First-principles data

1. monoclinic As2Te3(201) grown on tetragonal HfO2(001): r2SCAN+rVV10 with HSE06 band edges valence band step from HfO2 to As2Te3 3.61 eV, conduction band step from HfO2 to As2Te3 -2.03 eV
2. monoclinic YNbO4(010) with a tetragonal TiGa3(112) overlayer: r2SCAN+rVV10 (remark: this method failed a lab check: work of separation) interfacial work of separation 1.08 J m-2
3. In0.3125Ga0.6875P/Si0.125Ge0.875 on GaAs(110): HSE06+SOC (remark: this method failed a lab check: barrier for electrons) conduction band step from In0.3125Ga0.6875P to Si0.125Ge0.875 -0.271 eV
4. cubic RbF(100) with a hexagonal Nb4AlC3(0001) overlayer: r2SCAN+rVV10 closest atomic contact across the interface 1.77 Å, interface dipole potential 3.66 eV
5. cubic YNiBi(110) with a cubic La2Hf2O7(110) overlayer: r2SCAN+rVV10 interfacial work of separation 0.93 J m-2, closest atomic contact across the interface 1.99 Å, interface dipole potential -1.70 eV
6. monoclinic V2O5(001) grown on tetragonal TbAsO4(100): r2SCAN+rVV10 with HSE06 band edges (remark: 4f levels left out) valence band step from TbAsO4 to V2O5 -1.38 eV, conduction band step from TbAsO4 to V2O5 -4.54 eV
7. cubic CdF2(111) grown on cubic CaF2(111): r2SCAN+rVV10 with dielectric-dependent hybrid r2SCAN band edges (remark: this method missed its lab check) valence band step from CaF2 to CdF2 0.93 eV
8. hexagonal Pt2Si3(10-10) contact on cubic PbTiO3(100): r2SCAN+rVV10 with HSE06 band edges (remark: this method failed a lab check: a barrier's change between two metals on one substrate) n-type Schottky barrier height 1.02 eV, p-type Schottky barrier height 1.69 eV